Simulation summary

When Ca2Mg3Al (R-3m, #166) is calculated with r²SCAN, the maximum ρλ over the transport axes is 15.8 ×10⁻¹⁶ Ω m².
We ran r²SCAN+rVV10 on C10H12IN3O (P-1, #2) and found that its effective mass of electrons is 11.00 m0.
When Rb2Au3 (Immm, #71) is calculated with r²SCAN, the density of states at the Fermi energy is 0.19 per eV per atom.
We ran r²SCAN on Mg6Zn2Al (Immm) and found that its maximum ρλ over the transport axes is 16.2 ×10⁻¹⁶ Ω m².
When NaSr2BiS4 (Imma) is calculated with r²SCAN+rVV10, the energy above the hull (EAH) is 46 meV atom⁻¹, the cohesive energy E_c is 4.13 eV/atom, the volumetric mass density is 4.42 g/cc and the spin-orbit-corrected formation energy per atom is -1.600 eV/atom.
When BaCa3Si10O6N12 (P1, #1) is calculated with r²SCAN, the mean Bader charge on barium atoms is 1.58 e, the mean Bader charge on calcium atoms is 1.60 e, the mean Bader charge on silicon atoms is 3.21 e, the mean Bader charge on oxygen atoms is -1.62 e and the mean Bader charge on nitrogen atoms is -2.40 e.
We ran r²SCAN on Zn5Ga7 (C2/m, #12) and found that its imaginary dielectric function ε_2 (interband only) at 3 eV is 6.4 and its imaginary dielectric function ε_2 (interband only) at 5 eV is 1.1.
When Na3Am2(BO3)3 (Amm2, #38) is calculated with r²SCAN, the hole mass along the b-axis is 4.2 m0, the effective hole mass along the crystallographic c axis is 8.6 m0 and the m*_h,a is 34 m0.
We ran r²SCAN on Zr2TiPd3 (Cmmm, #65) and found that its magnetization is 0.14 T and its spin polarization ratio at the Fermi level is 16 %.
We ran r²SCAN+rVV10 on KDyS2 (R-3m, #166) (remark: 4f levels left out) and found that its energy above the hull (EAH) is 0.0 meV atom⁻¹ and its volumetric mass density is 4.35 g/cc.
We ran r²SCAN+rVV10 on C15H15Hf (P6_3/m, #176) and found that its hole effective mass in the ab plane is 19 m0.
We ran r²SCAN on LaZrPt (P4/nmm) and found that its absolute value of the nuclear quadrupole coupling constant of zirconium is 23.5 MHz and its highest nuclear quadrupole resonance frequency of zirconium is 7.05 MHz.
When PtSnSi (R-3m, #166) is calculated with r²SCAN, the imaginary dielectric function ε_2 (interband only) at 0.5 eV is 75, the imaginary dielectric function ε_2 (interband only) at 0.75 eV is 54, the imaginary dielectric function ε_2 (interband only) at 1 eV is 34, the imaginary dielectric function ε_2 (interband only) at 1.25 eV is 25, the imaginary dielectric function ε_2 (interband only) at 1.5 eV is 23 and the imaginary dielectric function ε_2 (interband only) at 2 eV is 12.
When NbRh2Al3 (P4/mmm, #123) is calculated with r²SCAN, the imaginary dielectric function ε_2 (interband only) at 3 eV is 14 and the imaginary dielectric function ε_2 (interband only) at 5 eV is 6.2.
When Pa2Se4Cl (Ima2, #46) is calculated with r²SCAN+rVV10, the distance between the nearest protactinium and selenium atoms is 2.77 Å and the distance between the nearest protactinium and chlorine atoms is 2.79 Å.
When YMg7Ni5 (Imm2) is calculated with r²SCAN, the λ at the reflectance dip is 520 nm and the reflectivity at the dip wavelength is 52 %.
We ran r²SCAN shifted to the HSE06 gap on Rb3LiCe2O6 (C2/m, #12) and found that its refractive index n (λ → ∞) is 1.88, its ion-clamped dielectric constant is 3.52, its real part of the complex refractive index at 589 nm is 1.92, its long-wavelength birefringence is 0.098, its birefringence at 589 nm is 0.112 and its Abbe no. is 27.
When Pd4InSb3 (Imm2, #44) is calculated with r²SCAN, the volume is 20 Å³/atom.
When Y4CTe3 (Cmmm, #65) is calculated with r²SCAN+rVV10, the mean imaginary part of the interband dielectric function from 800 to 2500 nm is 10.
When TaVPt14 (P4/mmm, #123) is calculated with r²SCAN, the Ta 5d contribution to N(E_F) in states per eV per Ta atom is 0.29, the V 3d contribution to N(E_F) in states per eV per V atom is 1.52 and the Pt 5d contribution to N(E_F) in states per eV per Pt atom is 0.87.
When Ni3RhB2 (C2/m) is calculated with r²SCAN, the volume-specific absorption cross-section σ_abs/V of a small sphere in H₂O (400–700 nm) is 15 μm²/μm³ and the volume-specific absorption cross-section σ_abs/V of a small sphere in H₂O (700–1350 nm) is 5.9 μm²/μm³.
When TlNbB2O6 (Pna2_1, #33) is calculated with r²SCAN, the mean Bader charge on thallium atoms is 0.85 e, the mean Bader charge on niobium atoms is 2.93 e, the mean Bader charge on boron atoms is 2.43 e and the mean Bader charge on oxygen atoms is -1.44 e.
When LaTaSe3 (C2/m) is calculated with r²SCAN, the absolute value of the nuclear quadrupole coupling constant of tantalum is 1213 MHz and the highest nuclear quadrupole resonance frequency of tantalum is 247 MHz.
We ran r²SCAN on TlSmMo2O8 (Pbcn, #60) (remark: 4f levels left out) and found that its calculated E_gap is 3.5 eV.